DFT results

crystal & system & method & remark & result \\
\hline
pristine (100) surface of TiN & reaction Ru(EtCp)2 → C14H17Ru* + H* (by C-H scission, on the surface's metal atoms; Ru(EtCp)2 = bis(ethylcyclopentadienyl)ruthenium) at a full inhibitor layer of methanesulfonic acid (bound by MeSO3H → CH3SO3* + ½ H2; 5.6 per nm²), lateral cell area: 1.78 nm² & r2SCAN+rVV10 & not checked against measurements; a surface atom is drawn up, over an unknown barrier; from a constrained structure, not a true saddle; its electronic state is in doubt & E$_{TS}$ relative to the separated reactants 6.08 eV; barrier height measured from the adsorbed state 6.75 eV; increase in TS energy caused by the inhibitor, relative to the uninhibited surface, each at its best site 5.75 eV \\
clean W(110) & reaction TaCl5 → TaCl4* + Cl* at a full inhibitor layer of butanethiol (bound by BuSH → C4H9S* + ½ H2; 6.1 per nm²), less one molecule per cell,, lateral cell area: 1.48 nm² & optB88-vdW//r2SCAN+rVV10 & not checked against measurements; the inhibitors move aside, over an unknown barrier; the reference layer relaxed to a lower form; the top may be a constrained point on the way into the layer & E$_{TS}$ relative to the separated reactants 0.63 eV; increase in TS energy caused by the inhibitor, relative to the uninhibited surface, each at its best site 4.46 eV \\
Si$_{0.5}$Ge$_{0.5}$(100) with Si–Ge dimers each carrying OH on the Si and H on the Ge, the OH alternating sides along the row & reaction O-H* + HfCl4 → O-HfCl3* + HCl at a full inhibitor layer of (dimethylamino)trimethylsilane (bound by SiMe3(NMe2) + H* → SiC3H9* + C2H7N; 3.3 per nm²), less one molecule per cell,, lateral cell area: 1.22 nm² & optB88-vdW//r2SCAN+rVV10 & not checked against measurements; one random arrangement of the alloy & E$_{TS}$ relative to the separated reactants -0.41 eV; barrier height measured from the adsorbed state 0.74 eV; increase in TS energy caused by the inhibitor, relative to the uninhibited surface, each at its best site 0.12 eV; ΔE, separated reactants → adsorbed products -0.55 eV; reaction energy from the separated reactants to the separated products -0.30 eV \\
clean a-HfO$_2$ surface & reaction [C6H6N]* + Ru(tmm)(CO)3 → [C6H6N]Ru(tmm)(CO)2* + CO (Ru(tmm)(CO)3 = tricarbonyl(trimethylenemethane)ruthenium) at a full inhibitor layer of aniline (bound by aniline → C6H6N* + H*; 1.7 per nm²), lateral cell area: 1.19 nm² & r2SCAN+rVV10 & not checked against measurements; an unconfirmed saddle; one patch of a glass that a learned potential made & E$_{TS}$ relative to the separated reactants 1.50 eV; barrier height measured from the adsorbed state 2.27 eV \\
dried amorphous SiO2, with strained, exposed Si and 1.4 free OH per nm² & reaction [C6H5N]H* + Ru(EtCp)2 → [C6H5N]Ru(EtCp)* + EtCpH (Ru(EtCp)2 = bis(ethylcyclopentadienyl)ruthenium) at a full inhibitor layer of aniline (bound by aniline → C6H6N* + H*; 1.4 per nm²), 1.45 nm² cell & HSE06-D3(BJ)//r2SCAN+rVV10 & not checked against measurements; one patch of a glass that a learned potential made; the slab has a lower form & E$_{TS}$ relative to the separated reactants 2.09 eV; barrier height measured from the adsorbed state 3.15 eV; ΔE, separated reactants → adsorbed products 1.12 eV; reaction energy from the separated reactants to the separated products 1.99 eV \\
clean Ru(0001) & reaction CoCp2 → C10H9Co* + H* (by C-H scission; CoCp2 = bis(cyclopentadienyl)cobalt) at a full inhibitor layer of (dimethylamino)trimethylsilane (bound by SiMe3(NMe2) → SiC5H14N* + ½ H2; 1.9 per nm²), lateral cell area: 1.57 nm² & optB88-vdW//r2SCAN+rVV10 & not checked against measurements; an unconfirmed saddle; the inhibitors move aside, over an unknown barrier & E$_{TS}$ relative to the separated reactants -0.13 eV; barrier height measured from the adsorbed state 0.61 eV; increase in TS energy caused by the inhibitor, relative to the uninhibited surface, each at its best site 1.15 eV \\
bare CoSi2(111), ending in a Si-Co-Si trilayer & reaction MoCl5 → MoCl4* + Cl* at a full inhibitor layer of aniline (bound by aniline → C6H6N* + H*; 3.6 per nm²), 1.10 nm² cell & r2SCAN+rVV10 & not checked against measurements; an unconfirmed saddle & E$_{TS}$ relative to the separated reactants -0.87 eV; increase in TS energy caused by the inhibitor, relative to the uninhibited surface, each at its best site 2.39 eV \\
clean Mo(110) & reaction MoCl5 → MoCl4* + Cl* at a full inhibitor layer of phenylphosphonic acid (bound by PhPO3H2 → PC6H6O3* + ½ H2; 2.0 per nm²), lateral cell area: 1.54 nm² & r2SCAN+rVV10 & not checked against measurements; from a constrained structure, not a true saddle; the inhibitors move aside, over an unknown barrier & E$_{TS}$ relative to the separated reactants -1.57 eV \\